{"formula": "bare InN(10-10)", "case": "reaction Ga(CH3)3(g) → Ga(CH3)2* + CH3* (dissociative adsorption; Ga(CH3)2 goes to the N atom and CH3 to the In atom) at two top atoms that face each other across a trough (bare In and bare N), 1.61 nm² supercell", "xc": "r2SCAN+rVV10", "transition-state interatomic distance of the Ga–N bond made in the reaction [Å]": 2.03, "transition-state interatomic distance of the C–In bond made in the reaction [Å]": 2.78, "R(Ga-C) in the transition-state geometry, bond broken [Å]": 2.09, "lower bound on the imaginary frequency of the transition state [cm-1]": 36}